1. Cs4CaNi3F12 (R-3m): r2SCAN calculated lowest unoccupied minus highest occupied band energy on the Brillouin-zone sampling grid (can exceed the band gap, 0 if smaller than 0.1 eV) 3.29 eV
2. RbVO$_{3}$ (Pbcm, no. 57): r2SCAN calculated lowest unoccupied minus highest occupied band energy on the Brillouin-zone sampling grid (can exceed the band gap, 0 if smaller than 0.1 eV) 3.14 eV